Computed values

Within PET-OMat-S (machine-learned potential), wurtzite-derived Mg2SbN3 (Cmc2_1, no. 36) is found to have a volume per atom of 13.9 Å³/atom.
Within vdW-DF3-opt2, SnSr2Si2 (P2/m, no. 10) is found to have a volume per atom of 26.5 Å³/atom.